Computed values

Crystal	Symmetry	System	Method	Remark	Result
alpha-alumina	-	C in an interstitial position (C_i), net spin moment: 1 μB for charge +1, 0 μB for charge 0, metastable defect configuration for charge 0	HISS	one charge is never the lowest (negative U)	ΔQ in the one-dimensional configuration coordinate diagram (+1/0) 5.23 amu^½ Å; max. atomic displacement, +1/0 1.00 Å
alpha-quartz silica	#154	Te dopant on an O site (Te_O), net spin moment: 2 μB for charge +2, 1 μB for charge +1, metastable defect configuration for charge +1	DD-r2SCAN	-	ΔQ in the one-dimensional configuration coordinate diagram (+2/+1) 3.32 amu^½ Å; max. atomic displacement, +2/+1 0.21 Å
silicon	-	Au at a substitutional site (Au_Si), net spin moment: 1 μB for charge 0, 0 μB for charge -1	HISS	the spin is unsure	ΔQ in the one-dimensional configuration coordinate diagram (0/-1) 2.19 amu^½ Å; max. atomic displacement, 0/-1 0.12 Å
gallium nitride	-	As dopant on a Ga site (As_Ga), net spin moment: 0 μB for charge +2, 1 μB for charge +1	HISS	one charge is never the lowest (negative U)	ΔQ in the one-dimensional configuration coordinate diagram (+2/+1) 2.36 amu^½ Å; max. atomic displacement, +2/+1 0.43 Å
monoclinic HfO2	P21/c	In on Hf's site next to a vacancy of O, on the O site with 3 Hf neighbours at a mean 2.08 Å, net spin 1 μB at charge 0 and 0 μB at charge -1	HISS	one charge is never the lowest (negative U)	ΔQ in the one-dimensional configuration coordinate diagram (0/-1) 6.98 amu^½ Å; max. atomic displacement, 0/-1 0.62 Å
monoclinic zirconia	#14	Te dopant on an O site (Te_O), O sublattice position coordinated by 4 Zr atoms, mean separation 2.21 Å, total spin magnetization 1 μB (charge state +5), 0 μB (charge state +4), metastable state of the +4 defect	HISS	it has rearranged away from the named sites; one charge is never the lowest (negative U); an unsure charge correction	ΔQ in the one-dimensional configuration coordinate diagram (+5/+4) 3.44 amu^½ Å; max. atomic displacement, +5/+4 0.40 Å
β-Si3N4	P63/m	vacancy of N, on the N site with 3 Si neighbours at a mean 1.74 Å, net spin 0 μB at charge -1 and 1 μB at charge -2, in a metastable form at charge -2	r2SCAN	-	ΔQ in the one-dimensional configuration coordinate diagram (-1/-2) 1.25 amu^½ Å; max. atomic displacement, -1/-2 0.17 Å
IGZO	#10	Al–vacancy defect pair (Al_Ga–V_O), ordered cation arrangement, at the O site with 2 Ga and 2 Zn nearest neighbours, mean distance 1.99 Å, net magnetization 1 μB in charge state +1 and 0 μB in charge state 0, metastable structure in charge state +1	r2SCAN	one charge is never the lowest (negative U); the pair isn't bound at some charges	ΔQ in the one-dimensional configuration coordinate diagram (+1/0) 4.76 amu^½ Å; max. atomic displacement, +1/0 0.29 Å
germanium	-	Ni at a substitutional site (Ni_Ge), net spin moment: 1 μB for charge -1, 2 μB for charge -2	HSE06	the spin is unsure	ΔQ in the one-dimensional configuration coordinate diagram (-1/-2) 2.23 amu^½ Å; max. atomic displacement, -1/-2 0.08 Å
hexagonal lanthanum oxide	-	H in an interstitial position (H_i), net spin moment: 1 μB for charge 0, 0 μB for charge -1, metastable defect configuration for charge 0	DD-r2SCAN	one charge is never the lowest (negative U)	ΔQ in the one-dimensional configuration coordinate diagram (0/-1) 3.36 amu^½ Å; max. atomic displacement, 0/-1 0.10 Å
4H-SiC	P63mc	Os on Si's site, on the quasi-cubic site of Si, net spin 2 μB at charge +2 and 1 μB at charge +1	DD-r2SCAN	-	ΔQ in the one-dimensional configuration coordinate diagram (+2/+1) 0.53 amu^½ Å; max. atomic displacement, +2/+1 0.04 Å
aluminum nitride	-	Y–vacancy defect pair (Y_Al–V_Al), net spin moment: 2 μB for charge +1, 3 μB for charge 0, metastable defect configuration for charge +1	r2SCAN	the same atoms are lower as another defect; may be a broken-symmetry spin state; the spin is unsure	ΔQ in the one-dimensional configuration coordinate diagram (+1/0) 1.64 amu^½ Å; max. atomic displacement, +1/0 0.18 Å
indium phosphide	-	Au dopant on an In site (Au_In), net spin moment: 1 μB for charge -1, 0 μB for charge -2	HSE06	-	ΔQ in the one-dimensional configuration coordinate diagram (-1/-2) 2.59 amu^½ Å; max. atomic displacement, -1/-2 0.08 Å
C vacancy near the interface of SiO2 on 4H-SiC(11-20)	-	at a depth of 6.8 Å in the 4H-SiC from interface 2, site bound to 4 Si	HSE06	one site in one model; this method missed its lab check; includes rebonding	ΔQ = (Σ mi ΔR_i²)^½ between charge states 0 and -2 6.4 amu^½ Å
zinc-blende SiGe	F-43m	Sb on Si's site next to a vacancy of Ge, an ordered alloy, net spin 1 μB at charge 0 and 0 μB at charge -1	HSE06	the same atoms are lower as another defect; may be a broken-symmetry spin state; it has rearranged away from the named sites	ΔQ in the one-dimensional configuration coordinate diagram (0/-1) 9.40 amu^½ Å; max. atomic displacement, 0/-1 0.66 Å
interstitial O near the interface of amorphous HfO2 on amorphous In3GaZn2O8	-	5.8 Å into the amorphous In3GaZn2O8 from interface 2, bonded to 1 O at charge +2, bonded to 1 Ga + 2 In + 1 Zn at charge -2	HSE06	one site in one model; includes a wider rearrangement of the stack; the defect moves or rebonds away from this site; not converged with the cell's size; this method missed its lab check; includes rebonding	ΔQ = (Σ mi ΔR_i²)^½ between charge states +2 and 0 25.5 amu^½ Å